Simulation summary

In-Ga-Zn oxide (amorphous, 2:3:1 metal atomic ratio), O atom (of those within 4 Å) whose 1s level changes most at an O vacancy (charge +2) / LAK on r2SCAN geometries (remark: such values missed their lab check; a learned potential made the glass; some sites include a lasting rearrangement of the glass) / mean abs(C_Q) of ¹⁷O bonded to 1 In and 2 Ga (7 sites) 4.59 MHz / ¹⁷O NQCC magnitude abs(C_Q), averaged over the 4 sites where it is bonded to 1 In, 2 Ga and 1 Zn 2.48 MHz
amorphous In-Zn-O with In:Zn = 1:1, O atom (of those within 4 Å) whose 1s level changes most at an O vacancy (charge +2) / HSE06 on r2SCAN geometries (remark: such values missed their lab check; a learned potential made the glass; some sites aren't minima in HSE06; some sites include a lasting rearrangement of the glass) / ¹⁷O NMR quadrupolar coupling magnitude abs(C_Q), averaged over 32 sites 3.32 MHz / lower end of the range of ¹⁷O C_Q magnitudes across 32 sites 1.48 MHz / largest absolute ¹⁷O quadrupole coupling constant C_Q among 32 sites 7.28 MHz / 1σ width of the distribution of oxygen-17 quadrupolar coupling (C_Q) magnitudes over 32 sites 1.40 MHz / mean abs(C_Q) of ¹⁷O bonded to 2 In and 2 Zn (9 sites) 2.79 MHz / average absolute quadrupolar coupling constant C_Q of O-17, 4 sites bonded to 3 In 5.69 MHz
amorphous In-Ga-O with In:Ga = 3:1, O atom (of those within 4 Å) whose 1s level changes most at an O vacancy holding one H (charge -1; with two electrons trapped on metals) / DFT (r2SCAN) (remark: such values missed their lab check; a learned potential made the glass; most sites may ionize in a larger cell; some sites aren't minima in HSE06; some sites include a lasting rearrangement of the glass; most sites are probably less stable than at charge +1) / mean abs(C_Q) of ¹⁷O bonded to 3 In and 1 Ga (3 sites) 1.98 MHz
amorphous Ga-Zn-O with Ga:Zn = 2:1, hydroxyl's O at interstitial H (charge +1) / DFT (r2SCAN) (remark: such values missed their lab check; a learned potential made the glass; some sites include a lasting rearrangement of the glass) / ¹⁷O NMR quadrupolar coupling magnitude abs(C_Q), averaged over 32 sites 6.01 MHz / lower end of the range of ¹⁷O C_Q magnitudes across 32 sites 3.34 MHz / largest absolute ¹⁷O quadrupole coupling constant C_Q among 32 sites 7.75 MHz / 1σ width of the distribution of oxygen-17 quadrupolar coupling (C_Q) magnitudes over 32 sites 0.98 MHz / average absolute quadrupolar coupling constant C_Q of O-17, 12 sites bonded to 2 Ga 6.51 MHz / mean abs(C_Q) of ¹⁷O bonded to 1 Ga and 1 Zn (10 sites) 6.40 MHz